| Compound | System | Method | Remark | Result |
|---|---|---|---|---|
| gaseous CoCp(CO)(OH2) | name: aqua(carbonyl)(cyclopentadienyl)cobalt | PBE0-D3(BJ)//ωB97X-D3(BJ) | not checked against measurements; a ground state's spin is unsure | vertical ionization energy 6.76 eV; adiabatic ionization energy 6.24 eV; adiabatic electron affinity (the anion is in loosely held pieces) 0.99 eV |
| gaseous SbH2(OtBu) | name: (tert-butoxo)dihydridoantimony | PBE0-D3(BJ)//ωB97X-D3(BJ) | not checked against measurements | vertical ionization energy 9.18 eV; adiabatic electron affinity 0.16 eV; anion vertical detachment energy 1.61 eV |
| gaseous Ge(OH)(iPr-amd) | name: (N,N'-diisopropylacetamidinato)(hydroxo)germanium | ωB97M-V//ωB97X-D3(BJ) | not checked against measurements | vertical ionization energy 7.85 eV; adiabatic ionization energy 7.34 eV |
| gaseous Cr(CO)5(N2) | name: pentacarbonyl(dinitrogen)chromium | ωB97M-V//ωB97X-D3(BJ) | far from the other functionals | vertical ionization energy 7.91 eV |
| gaseous SnMe3(GeH3) | name: (germyl)trimethyltin | CCSD(T)//ωB97X-D3(BJ) | not checked against measurements | vertical ionization energy 9.21 eV; adiabatic ionization energy 8.33 eV |
| gaseous Hf(NMe2)3(O2CH) | name: tris(dimethylamido)(formato)hafnium | ωB97M-V//ωB97X-D3(BJ) | not checked against measurements | vertical ionization energy 7.74 eV; adiabatic ionization energy 6.96 eV |
| gaseous TeH(OtBu) | name: (tert-butoxo)hydridotellurium | B2GP-PLYP-D3(BJ)//ωB97X-D3(BJ) | not checked against measurements | vertical ionization energy 8.21 eV; adiabatic electron affinity 0.72 eV; anion vertical detachment energy 1.73 eV |
| gaseous Ni(dmae)2 | name: bis(2-dimethylaminoethoxo)nickel | ωB97M-V//ωB97X-D3(BJ) | not checked against measurements | vertical ionization energy 6.72 eV; adiabatic ionization energy 6.46 eV; adiabatic electron affinity 0.11 eV; anion vertical detachment energy 0.54 eV |
| gaseous Ti(tBu)(OMe)3 | name: (tert-butyl)trimethoxotitanium | ωB97M-V//ωB97X-D3(BJ) | not checked against measurements | vertical ionization energy 7.92 eV; adiabatic ionization energy 7.09 eV; adiabatic electron affinity 0.44 eV; anion vertical detachment energy 1.22 eV |
| gaseous CoCp(NMe3) | name: (cyclopentadienyl)(trimethylamine)cobalt | ωB97M-V//ωB97X-D3(BJ) | not checked against measurements | vertical ionization energy 5.57 eV; adiabatic ionization energy 5.55 eV |
| gaseous Ti(NMe2)3(SMe) | name: tris(dimethylamido)(methanethiolato)titanium | B2GP-PLYP-D3(BJ)//ωB97X-D3(BJ) | not checked against measurements | vertical ionization energy 7.58 eV; adiabatic ionization energy 7.06 eV; adiabatic electron affinity 0.44 eV; anion vertical detachment energy 0.92 eV |
| gaseous NbF4(NHMe) | name: tetrafluoro(methylamido)niobium | CCSD(T)//ωB97X-D3(BJ) | not checked against measurements | vertical ionization energy 10.53 eV; vertical electron affinity 1.00 eV; adiabatic electron affinity 1.61 eV; anion vertical detachment energy 2.13 eV |